Calculated properties

GGA-PBEsol gives the (11$\bar{2}$0) CuCrSe$_2$ surface in R3m (5.5 Å slab) a work function of 4.96 eV.
r²SCAN predicts that a neutral W-on-Te antisite in a sheet of WSeTe (36-atom cell) (remark: doubtful) has a work function of 4.41 eV.
r²SCAN predicts that the (11-20) surface of NbVCO in R3m (6.1 Å film) has a work function of 3.61 eV.
WC gives the (001) surface of ZrNi4As2 in P42/mnm (9.3 Å film) a work function of 4.38 eV.
GGA-PBE gives the (100) SnGe surface in Fmmm (8.2 Å slab) a work function of 4.17 eV.
rev-vdW-DF2 predicts that the (001) orthorhombic PdGe surface (9.5 Å slab) has a work function of 4.70 eV.
GGA-PBEsol gives the (001) NbW$_2$ surface in I4/mmm (4.8 Å slab) a work function of 4.06 eV.
WC gives the (100) surface of orthorhombic NiGe in Pnma (10.6 Å film) a work function of 4.69 eV.
r²SCAN predicts that a (0001) surface slab of ReFe$_3$ (~10 Å slab cut parallel to {0001} of the hexagonal parent structure, with Os occupying the outermost Fe sites) (remark: doubtful) has a work function of 5.39 eV.
GGA-PBEsol gives the (100) TaAsP surface in C2/m (12.1 Å slab) a work function of 4.72 eV.
RPBE gives a (111) surface slab of AuBi$_2$ (~8 Å thick, outermost Bi replaced by Sn) (remark: doubtful) a work function of 3.71 eV.
GGA-PBE gives a two-dimensional (2D) nanosheet of Hf$_2$S$_2$TeSe (remark: doubtful) a work function of 4.98 eV.
GGA-PBE gives the (11$\bar{2}$0) TaMoCN surface in P3m1 (5.9 Å slab) a work function of 3.84 eV.
LDA predicts that the (11$\bar{2}$0) AgCrSeTe surface in R3m (7.5 Å slab) has a work function of 4.83 eV.
PBE+D3(BJ) gives a two-dimensional (2D) nanosheet of TaHfSe$_4$ in P2/m (layer count 2) a work function of 4.83 eV.
HSE03 gives an Al-on-Ge substitution (next to 2 S and 1 Se) in a sheet of Ge$_2$SSe (12.5% Al substitution) a work function of 3.39 eV.